DFT results

transition-state theory on r2SCAN+rVV10 (no better than guessing on published processes) predicts that the initial uptake of MoCl5 after the inhibitor 3-hexyne (100 Pa; a layer with a one-molecule gap in each cell wherever it stays) on clean Pt(111) compared with amorphous SiO2 with an OH density of 4.1 nm⁻² (precursor partial pressure 10 Pa) (remark: this method missed its lab check on sticking probabilities; first steps on ideal surfaces, not a film's selectivity; one patch of a glass that a learned potential made; the slab has a lower form; this approach missed its lab check on selectivity; uptake on Pt(111) is rough; uptake on SiO2 may be too low) has a log10 of the uptake rate on Pt(111) over that on SiO2 (250 °C) of 1.0.